DFT results

Task: estimate the r2SCAN result for Pd1 S2 Se1 Y4 (space group P2/m, No. 10).
Answer: average atomic basin volume of yttrium from Bader analysis 15.6 Å³, average atomic basin volume of palladium from Bader analysis 32.3 Å³, average atomic basin volume of selenium from Bader analysis 30.8 Å³ and average atomic basin volume of sulfur from Bader analysis 27.7 Å³

Q: What does r2SCAN give for CaAs2O6 (space group P63/mcm)?
A: The average atomic basin volume of calcium from Bader analysis is 12.5 Å³, the average atomic basin volume of arsenic from Bader analysis is 5.8 Å³ and the average atomic basin volume of oxygen from Bader analysis is 13.3 Å³.

Q: What does r2SCAN+rVV10 give for C$_{13}$H$_9$Cl$_2$NO$_3$S (space group P$\bar{1}$, No. 2)?
A: The average atomic basin volume of carbon from Bader analysis is 10.5 Å³, the average atomic basin volume of hydrogen from Bader analysis is 6.0 Å³, the average atomic basin volume of oxygen from Bader analysis is 17.6 Å³, the average atomic basin volume of nitrogen from Bader analysis is 13.2 Å³, the average atomic basin volume of sulfur from Bader analysis is 5.6 Å³ and the average atomic basin volume of chlorine from Bader analysis is 30.0 Å³.

Q: What does r2SCAN give for the Y-Ni-Zn-Ga compound Y$_2$Ni$_3$ZnGa$_4$ (space group P$\bar{4}$m2, No. 115)?
A: The average atomic basin volume of yttrium from Bader analysis is 15.5 Å³, the average atomic basin volume of nickel from Bader analysis is 16.6 Å³, the average atomic basin volume of zinc from Bader analysis is 15.8 Å³ and the average atomic basin volume of gallium from Bader analysis is 17.0 Å³.

Q: What does r2SCAN+rVV10 give for As2 Ba6 N1 O1 (space group P2$_1$/c, No. 14)?
A: The average atomic basin volume of barium from Bader analysis is 28.9 Å³, the average atomic basin volume of arsenic from Bader analysis is 46.3 Å³, the average atomic basin volume of oxygen from Bader analysis is 16.4 Å³ and the average atomic basin volume of nitrogen from Bader analysis is 18.7 Å³.

Task: estimate the r2SCAN result for Sr8Ca (space group I4/mmm).
Answer: average atomic basin volume of strontium from Bader analysis 52.5 Å³ and average atomic basin volume of calcium from Bader analysis 78.9 Å³

Task: estimate the r2SCAN+rVV10 result for C$_2$H$_{12}$F$_6$N$_2$Si (space group Pnnm, No. 58).
Answer: average atomic basin volume of nitrogen from Bader analysis 13.3 Å³, average atomic basin volume of hydrogen from Bader analysis 4.2 Å³, average atomic basin volume of silicon from Bader analysis 2.3 Å³, average atomic basin volume of carbon from Bader analysis 9.1 Å³ and average atomic basin volume of fluorine from Bader analysis 14.7 Å³

Task: estimate the r2SCAN+rVV10 result for K$_2$BaZn$_2$Se$_4$ (potassium barium zinc selenide) (space group C2/m, No. 12).
Answer: average atomic basin volume of potassium from Bader analysis 22.2 Å³, average atomic basin volume of barium from Bader analysis 27.4 Å³, average atomic basin volume of zinc from Bader analysis 14.9 Å³ and average atomic basin volume of selenium from Bader analysis 39.5 Å³